Simulation summary

Calculations on Mg2 O8 Si1 Sn1 Zn2 [Imm2, orthorhombic] with PBEsol+D3(BJ) (remark: doubtful: it includes the strain energy of another functional's geometry) yield an energy of mixing from Mg4SnSiO8 and Zn4SnSiO8 in the F-43m structure of -4.360 meV/atom.